HSE run on C (Fd-3m), Co on C's site, charge -1, spin 1, about C3v symmetry, nucleus: C with 4 C at 1.54 to 1.56 Å, 2.94 Å from the atom with the most spin, mean of 3 alike finished: carbon-13 contact hyperfine coupling = 4.80 MHz, dipolar part of the ¹³C hyperfine interaction, (A∥ − A_iso)/2 = 0.53 MHz, Voronoi spin population of the atom = 0.011 electrons, s-projected spin magnetization within the atom's PAW sphere = 0.001 electrons, integrated p spin density inside the atomic PAW sphere = 0.006 electrons
r²SCAN on HSE06 geometries run on 3C-SiC (F-43m), iron-for-silicon substitution (Fe_Si), 3C polytype, charge 0, spin 2, about C3v symmetry, nucleus: C with 3 Si at 1.86 to 1.89 Å and 1 Fe at 1.97 Å, 1.97 Å from the atom with the most spin, mean of 3 alike (remark: may be spin-contaminated; in a test radical the isotropic part was over 25% off the all-electron value) finished: carbon-13 contact hyperfine coupling = 6.01 MHz, dipolar part of the ¹³C hyperfine interaction, (A∥ − A_iso)/2 = 3.59 MHz